Computed values

orthorhombic SbTe₂I (001) (Pmma), 5.7 Å film by r²SCAN -> density of electronic states g(E) within roughly 0.2 eV on either side of the Fermi level 0.270 states/eV per atom
TaWSe4 (P-3m1), Cl substituting for Se (site 4 of 4), 1 in 24 by r2SCAN+rVV10 -> density of electronic states g(E) within roughly 0.4 eV on either side of the Fermi level 0.321 states/eV per atom